DFT results

With DFT (r2SCAN), we obtain for trigonal Ca1 P2 Zn2 (P$\bar{3}$m1) a net magnetic moment of 0.00 μB/atom.
Calculations on orthorhombic Br2 O3 Rb4 V1 (Cmcm) with r2SCAN+U yield a volume of 29.9 Å³/atom.